When the band of the Si-O stretch of OH bonded to Si (mixed with the motion of the slab's own bonds; 5 modes per cell) at the reacting site after the step O-SiMe3* + Al2Me6 → O-Al2Me5* + SiMe4 (earlier: SiMe3(NMe2) binds at O-H and loses NMe2 as HNMe2) on (101)-oriented alpha-cristobalite SiO2 with 4.9 Q3 Si-OH surface sites per nm² (1.6 nm² cell) is calculated with r2SCAN+rVV10 (remark: not checked against measurements; the product may have lower forms), the infrared intensity (per cell, field normal to the surface) is 160 km/mol.